A substitutional tantalum impurity at the aluminum site (TaAl) in 2H-AlN was studied in HSE06, where its emission width at 300 K (hole capture at charge +1) equals 0.64 eV. Within DD-RSH-CAM, a substitutional platinum impurity at the cadmium site (PtCd) in sphalerite-type CdTe is found to have an emission width at 300 K (hole capture at charge -1) of 0.20 eV. Within DD-RSH-CAM, As on O's site in rhombohedral BaTiO3 (space group R3m) (remark: a charge may not be stable; this method missed its lab check on levels) is found to have an emission width at 300 K (hole capture at charge -1) of 0.57 eV. A substitutional palladium impurity at the aluminum site (PdAl) in cubic AlAs was studied in HSE06, where its emission width at 300 K (electron capture at charge 0) equals 0.23 eV. Within DD-RSH-CAM, tantalum in an interstitial position (Ta_i) in Si2ON2 (space group Cmc21) (remark: a lower state may be missing; this method missed its lab check on levels) is found to have an emission width at 300 K (hole capture at charge +1) of 0.68 eV. A substitutional cadmium impurity at the gallium site (CdGa) in hexagonal GaN was studied in DD-RSH-CAM (remark: this method missed its lab check on levels), where its emission width at 300 K (electron capture at charge 0) equals 0.44 eV. Ru on In's site in InAl7N8 (space group Cm) (an ordered alloy) was studied in HSE06, where its emission width at 300 K (hole capture at charge 0) equals 0.57 eV. Sb on Cd's site in zinc-blende CdS (space group F-43m) was studied in DD-RSH-CAM (remark: a charge may not be stable), where its emission width at 300 K (electron capture at charge +2) equals 0.45 eV. Within HSE06, Ti on Zr's site in ZrO2 (space group Pca21) (remark: this method missed its lab check on levels) is found to have an emission width at 300 K (hole capture at charge -1) of 0.70 eV. Within HSE06, Pd on In's site in bixbyite In2O3 (space group Ia-3) (on the 8a site with 6 O neighbours at a mean 2.18 Å) is found to have an emission width at 300 K (hole capture at charge 0) of 0.66 eV. F on O's site in ferroelectric LiTaO3 (space group R3c) was studied in HSE06 (remark: this method missed its lab check on levels), where its emission width at 300 K (hole capture at charge 0) equals 0.66 eV. Within DD-RSH-CAM, Zn on Ga's site in beta-Ga2O3 (space group C2/m) (on the 4i site with 4 O neighbours at a mean 1.85 Å) (remark: a lower state may be missing; this method missed its lab check on levels) is found to have an emission width at 300 K (electron capture at charge 0) of 0.75 eV. Within HSE06, a substitutional titanium impurity at the hafnium site (TiHf) in HfZrO4 (space group P-1) (alloy with ordered site occupancies) (remark: this method missed its lab check on levels) is found to have an emission width at 300 K (hole capture at charge -1) of 0.67 eV. A substitutional iridium impurity at the silicon site (IrSi) in 4H-SiC (Wyckoff 2b site, 4-fold coordinated by C, mean neighbour distance 1.89 Å) was studied in HSE06, where its emission width at 300 K (hole capture at charge 0) equals 0.39 eV. Within DD-RSH-CAM, a substitutional chlorine impurity at the oxygen site (ClO) in rutile TiO2 (remark: this method missed its lab check on levels) is found to have an emission width at 300 K (hole capture at charge 0) of 0.71 eV. Within DD-RSH-CAM, a substitutional arsenic impurity at the indium site (AsIn) in zinc-blende InP is found to have an emission width at 300 K (electron capture at charge +2) of 0.27 eV. Within DD-RSH-CAM, a substitutional zirconium impurity at the magnesium site (ZrMg) in MgZn7Se8 (space group F-43m) (alloy with ordered site occupancies) is found to have an emission width at 300 K (hole capture at charge +1) of 0.32 eV. A substitutional lanthanum impurity at the hafnium site (LaHf) in hafnon (HfSiO4) was studied in DD-RSH-CAM (remark: may be too shallow; a charge may not be stable; this method missed its lab check on levels), where its emission width at 300 K (electron capture at charge 0) equals 0.84 eV. Within DD-RSH-CAM, As on Hf's site in 1T-HfS2 (space group P-3m1) (remark: may be too shallow; a less sure level; this method missed its lab check on levels) is found to have an emission width at 300 K (electron capture at charge 0) of 0.35 eV. Interstitial Mo in ferroelectric LiNbO3 (space group R3c) was studied in DD-RSH-CAM (remark: a lower state may be missing; an unsure finite-size correction; a charge may not be stable; the guest may have taken a host atom's site; this method missed its lab check on levels), where its emission width at 300 K (electron capture at charge +6) equals 0.75 eV. A substitutional platinum impurity at the gallium site (PtGa) in ZnInGaO4 (space group R3m) was studied in DD-RSH-CAM, where its emission width at 300 K (electron capture at charge +1) equals 0.72 eV. Within HSE06, a substitutional tantalum impurity at the titanium site (TaTi) in tetragonal PbTiO3 (remark: this method missed its lab check on levels) is found to have an emission width at 300 K (hole capture at charge 0) of 0.63 eV. Within DD-RSH-CAM, silver in an interstitial position (Ag_i) in sapphire (Al2O3) (remark: a lower state may be missing; the guest may have taken a host atom's site; the carriers may be the host's own; this method missed its lab check on levels) is found to have an emission width at 300 K (electron capture at charge +2) of 0.88 eV. Within HSE06, a substitutional hafnium impurity at the aluminum site (HfAl) in normal spinel MgAl2O4 (remark: a lower state may be missing; this method missed its lab check on levels) is found to have an emission width at 300 K (hole capture at charge 0) of 0.78 eV. Interstitial Ru in cubic Y2O3 (space group Ia-3) was studied in DD-RSH-CAM (remark: a lower state may be missing; this method missed its lab check on levels), where its emission width at 300 K (electron capture at charge +3) equals 0.65 eV. A substitutional scandium impurity at the magnesium site (ScMg) in rutile MgF2 was studied in HSE06 (remark: this method missed its lab check on levels), where its emission width at 300 K (hole capture at charge 0) equals 0.83 eV. Within DD-RSH-CAM, a substitutional palladium impurity at the magnesium site (PdMg) in B1 MgO is found to have an emission width at 300 K (electron capture at charge +1) of 0.93 eV. Within HSE06, ruthenium in an interstitial position (Ru_i) in GaAl7N8 (space group Cm) (alloy with ordered site occupancies) (remark: a lower state may be missing; this method missed its lab check on levels) is found to have an emission width at 300 K (hole capture at charge +1) of 0.72 eV. Chlorine in an interstitial position (Cl_i) in cubic Sc2O3 was studied in DD-RSH-CAM (remark: a lower state may be missing; a charge may not be stable; this method missed its lab check on levels), where its emission width at 300 K (electron capture at charge 0) equals 0.84 eV. Within DD-RSH-CAM, ruthenium in an interstitial position (Ru_i) in alpha-GeSe (space group Pnma) (remark: a lower state may be missing; a charge may not be stable; this method missed its lab check on levels) is found to have an emission width at 300 K (electron capture at charge +1) of 0.27 eV. Within DD-RSH-CAM, a substitutional chromium impurity at the cadmium site (CrCd) in wurtzite CdSe (space group P63mc) (remark: this method missed its lab check on levels) is found to have an emission width at 300 K (electron capture at charge +1) of 0.36 eV. Interstitial Na in monoclinic HfO2 (space group P21/c) was studied in DD-RSH-CAM (remark: a lower state may be missing; the carriers may be the host's own; this method missed its lab check on levels), where its emission width at 300 K (hole capture at charge 0) equals 0.66 eV.